a shorted capacitor of polar (Pca21) Hf0.5Zr0.5O2 (001) between W(110) electrodes, 8 cation planes thick, ordered alloy, bcc W strained to fit the film, abrupt single-domain model, polarization counted from cubic fluorite, polarized from bottom to top, with one added O atom between cation planes 7 and 8 from the bottom, one per 79 Å², neutral cell, planes counted from the interface that the polarization points away from by r2SCAN+rVV10 (remark: not checked against measurements) → Fermi-level density of states of cation layer 7 0.0077 per eV per cation, Fermi-level density of states of cation layer 8 0.19 per eV per cation